crystal	system	theory	remark	result
α-cristobalite SiO2(101) with 4.9 single silanols per nm²	etch step (*O)3SiF + HCOOH(g) → (*O)2SiF(OCHO) + *OH (HCOOH breaking the Si-O back bond), 1.63 nm² cell	transition-state theory on RPBE//r2SCAN+rVV10	r2SCAN+rVV10 missed its lab check on barriers	log10 of the rate of crossing the barrier in s⁻¹ (from the gas at 1 Torr, per free site, 25 °C) -25.1; log10 of the rate of crossing the barrier in s⁻¹ (from the gas at 1 Torr, per free site, 250 °C) -13.8; log10 of the rate of crossing the barrier in s⁻¹ (from the gas at 1 Torr, per free site, 600 °C) -7.6; log10 of the rate constant of crossing the barrier in s⁻¹ (from the adsorbed state, 25 °C) -15.8
otherwise H-terminated Si(001)-(2×1)	reaction Si2H6(g) → SiH3* + SiH3* (dissociative adsorption) at the two atoms of one dimer (bare Si and bare Si), 2.36 nm² cell	transition-state theory on r2SCAN+rVV10	this method missed its lab check on barriers	log10 of the rate of crossing the barrier in s⁻¹ (from the gas at 1 Torr, per free site, 400 °C) 1.6; log10 of the rate of crossing the barrier in s⁻¹ (from the gas at 1 Torr, per free site, 600 °C) 1.8; log10 of the rate of crossing the barrier in s⁻¹ (from the gas at 1 Torr, per free site, 800 °C) 2.0; log10 of the rate of crossing the barrier in s⁻¹ (from the gas at 1 Torr, per free site, 1000 °C) 2.1; log10 of the rate constant of crossing the barrier in s⁻¹ (from the adsorbed state, 400 °C) 9.4; log10 of the rate constant of crossing the barrier in s⁻¹ (from the adsorbed state, 600 °C) 10.2
2×1-reconstructed clean Si(001)	reaction SnH4(g) → SnH3* + H* (dissociative adsorption) at neighbouring atoms of two dimers in one row (bare Ge and bare Ge), 2.36 nm² cell	transition-state theory on RPBE//r2SCAN+rVV10	r2SCAN+rVV10 missed its lab check on barriers; a barrierless path may exist; a state with two lone dangling bonds may have a lower, spin-polarized form	log10 of the rate of crossing the barrier in s⁻¹ (from the gas at 1 Torr, per free site, 400 °C) 0.4; log10 of the rate of crossing the barrier in s⁻¹ (from the gas at 1 Torr, per free site, 600 °C) 0.9; log10 of the rate of crossing the barrier in s⁻¹ (from the gas at 1 Torr, per free site, 800 °C) 1.2; log10 of the rate of crossing the barrier in s⁻¹ (from the gas at 1 Torr, per free site, 1000 °C) 1.5